DFT results

Cs2Fe5O8 (space group P3m1)
functional: r²SCAN+rVV10
maximum local moment m$_{max}$: 3.66 μB
saturation magnetization: 0.00 T
min(E$_{non}$-FM) − E$_{FM}$: -288 meV per magnetic atom